ordered CaZn2S2.5Se0.5 (space group P3m1)
functional: r²SCAN
atomic volume: 23.5 Å^3/atom

ordered BeS0.5Se0.5 (space group P-4m2), at p = 2 GPa
functional: GGA-PBEsol
lowest ω_opt(Γ) (< 0 if imaginary): 178.3 cm-1
average lattice thermal conductivity at room temperature: 100.4 W m⁻¹ K⁻¹
phonon thermal conductivity perpendicular to the c-axis at room temperature: 113.4 W m⁻¹ K⁻¹
lattice contribution to the c-axis thermal conductivity at room temperature: 74.47 W m⁻¹ K⁻¹
isotopically pure lattice thermal conductivity κ_pure at room temperature, averaged over x, y and z: 141.2 W m⁻¹ K⁻¹

NiAs-type MgSe, -0.75% biaxial strain parallel to (0001)
functional: AM05
strain energy per atom: 1.041 meV per atom
average in-plane stress (tensile positive): -1.089 GPa

NaScGeO4 (space group I-4)
functional: GGA-PBEsol
static εr: 6.3